| compound | case | functional | remark | result |
|---|---|---|---|---|
| BAs (F-43m) with Si on 1.56% of the B sites (5.7×10²⁰ cm⁻³) | periodic array of neutral dopants, at the undoped r2SCAN lattice, no spin-orbit coupling | TASK on r²SCAN geometries | the same calculation in HSE06 missed its lab check | computed band gap change of the undoped host at the same electron concentration in a jellium background -0.010 eV; conductivity effective mass of the undoped host with an equal electron concentration in jellium 0.312 m_0; bare free-carrier plasmon energy of the impurity-free host with the same number of added electrons in jellium 1.59 eV |
| ZnTe (space group F-43m) doped with 5.6×10²⁰ cm⁻³ Na occupying 3.12% of the Zn sublattice | periodic impurity array (q = 0), undoped r2SCAN+rVV10 latt. params., w/o SOC | DFT (r2SCAN) | the same calculation in HSE06 missed its lab check | computed ΔEg (undoped host, same hole density, jellium background) 0.010 eV; increase in the optical gap ΔEg,opt (undoped host, equal hole density in jellium) 0.300 eV; hole effective mass from the plasma frequency (undoped host in jellium, same p) 0.525 m_0; unscreened Drude plasma frequency of the pure host with equivalent jellium-compensated hole doping 1.21 eV |
| cubic SrTiO3 (Pm-3m) containing 1.0×10²¹ cm⁻³ substitutional Nb on Ti sites (6.25% site fraction) | neutral dopants in a periodic supercell, undoped r2SCAN lattice parameters, without SOC | LAK on r²SCAN geometries | the same calculation in HSE06 missed its lab check; forms that distort the whole host were lower | computed band gap change of the undoped host at the same electron concentration in a jellium background 0.090 eV; conductivity effective mass of the undoped host with an equal electron concentration in jellium 0.772 m_0; bare free-carrier plasmon energy of the impurity-free host with the same number of added electrons in jellium 1.37 eV |
| Zr_Zn-doped Zn2SnO4 (P4122) at 6.25% site fraction, 1.5×10²¹ Zr/cm³ | charge-neutral periodic doping, site bonded to 6 oxygen atoms, cell fixed to the undoped r2SCAN lattice, dopant site symmetry 2, no spin-orbit interaction | TASK on r²SCAN geometries | the same calculation in HSE06 missed its lab check; another form is close in energy, and other methods may prefer it | computed band gap change of the undoped host at the same electron concentration in a jellium background -0.104 eV; absorption-edge blueshift for the pristine host with as many added electrons and a uniform compensating background 1.736 eV; conductivity effective mass of the undoped host with an equal electron concentration in jellium 0.607 m_0; bare free-carrier plasmon energy of the impurity-free host with the same number of added electrons in jellium 2.65 eV |
| BP:Mg (F-43m, [Mg] = 2.7×10²¹ cm⁻³, 6.25% of the B sublattice) | neutral dopants in a periodic supercell, undoped r2SCAN lattice parameters, without SOC | TASK on r²SCAN geometries | the same calculation in HSE06 missed its lab check | computed ΔEg (undoped host, same hole density, jellium background) 0.040 eV; hole effective mass from the plasma frequency (undoped host in jellium, same p) 0.404 m_0; unscreened Drude plasma frequency of the pure host with equivalent jellium-compensated hole doping 3.02 eV |
| cubic SrTiO3 (Pm-3m) containing 2.1×10²¹ cm⁻³ substitutional Nb on Ti sites (12.5% site fraction) | neutral dopants in a periodic supercell, undoped r2SCAN lattice parameters, without SOC | DFT (r2SCAN) | the same calculation in HSE06 missed its lab check; forms that distort the whole host were lower | computed band gap change of the undoped host at the same electron concentration in a jellium background 0.177 eV; conductivity effective mass of the undoped host with an equal electron concentration in jellium 0.790 m_0; bare free-carrier plasmon energy of the impurity-free host with the same number of added electrons in jellium 1.91 eV |
| Zn-substituted InAlP2 (P-4m2, 12.5% of the Al sublattice, dopant concentration 1.4×10²¹ cm⁻³) | periodically doped ordered alloy, neutral impurities, r2SCAN cell parameters from before doping, excluding SOC | LAK on r²SCAN geometries | the same calculation in HSE06 missed its lab check | computed ΔEg (undoped host, same hole density, jellium background) 0.048 eV; hole effective mass from the plasma frequency (undoped host in jellium, same p) 0.740 m_0; unscreened Drude plasma frequency of the pure host with equivalent jellium-compensated hole doping 1.59 eV |
| BP (space group F-43m) doped with 6.7×10²⁰ cm⁻³ Sn occupying 1.56% of the B sublattice | neutral dopants in a periodic supercell, undoped r2SCAN lattice parameters, without SOC | DFT (r2SCAN) | the same calculation in HSE06 missed its lab check | computed band gap change of the undoped host at the same electron concentration in a jellium background -0.005 eV; conductivity effective mass of the undoped host with an equal electron concentration in jellium 0.376 m_0; bare free-carrier plasmon energy of the impurity-free host with the same number of added electrons in jellium 1.57 eV |